Compound	Space group	System	Theory	Remark	Result
C5H7F2N5	Pnma	-	SevenNet-0+D3(BJ) (machine-learned potential)	without LO-TO splitting	highest zone-center phonon frequency 3230 cm-1
ZnAl2Mg2S6	C2/m	-	DFT-r2SCAN	doubtful	mean electron effective mass 0.41 m_e
In2Ag2STe3	C2	3 GPa	DFT-HSE06	-	lattice constant a 13.55 Å; lattice constant b 6.303 Å; lattice constant c 6.194 Å; density 6.016 g/cm³; mean distance to the nearest neighbour 2.585 Å; shortest distance from Ag to its first shell of neighbours 2.495 Å
InB4P2As3	Imm2	-	vdW-DF	-	density of states within about 0.2 eV of the Fermi level 0.148 states/eV per atom